Computed values

With r2SCAN, we obtain for FrCu₃S₂ (No. 164) (remark: without LO-TO splitting) a maximum zone-center phonon frequency (no LO-TO splitting) of 428 cm-1. With PET-MAD-S 1.6 (machine-learned potential), we obtain for Na₂Ba₂BiSb (No. 115) (remark: without LO-TO splitting) a maximum zone-center phonon frequency (no LO-TO splitting) of 153 cm-1.